DFT results

| Compound | Space group | System | Theory | Theoretical direct gap Eg,dir [eV] |
|---|---|---|---|---|
| Li2BeSiO4 | C2221 | - | PBE0@PBE | 8.351 |
| antimony(III) selenide | - | atomically thin sheet | HSE06@PBE | 1.258 |